triclinic RuGdO4 (P-1)
functional: r2SCAN meta-GGA
phonon free energy at 50 K: 64 meV/atom
phonon free energy at 100 K: 62 meV/atom
phonon free energy at 200 K: 53 meV/atom
phonon free energy at 298 K: 36 meV/atom
phonon free energy at 600 K: -52 meV/atom
phonon free energy at 1000 K: -226 meV/atom

tetragonal thallium gallium diselenide (TlGaSe2) (I4/mcm)
functional: r2SCAN+rVV10
phonon free energy at 50 K: 20 meV/atom
phonon free energy at 100 K: 12 meV/atom
phonon free energy at 200 K: -19 meV/atom
phonon free energy at 298 K: -60 meV/atom
phonon free energy at 600 K: -232 meV/atom
phonon free energy at 1000 K: -520 meV/atom